Computed values

tetragonal RhLaMgGe2(100) surface (space group I-4m2, #119) (8.3 Å film) was studied in PET-OMat-S (machine-learned potential), where its specific surface energy equals 1.0 J m-2.
Within GGA-PBEsol, a neutral N interstitial in Hf2Ti2CN3 (space group R3m) (32-atom cell) is found to have a near-Fermi-level density of states (DOS, window half-width ≈ 0.4 eV) of 0.313 states/eV per atom.